Computed values

Q: What does EAM (force field) give for orthorhombic TiCuAl₂ (Imm2, orthorhombic) (+3% uniaxial deformation along [010]) (remark: doubtful: it relaxed to a cell whose proportions differ from the given one's by over 8%)?
A: The elastic strain energy is 5.132 meV per atom and the uniaxial normal stress (compression negative) is 3.426 GPa.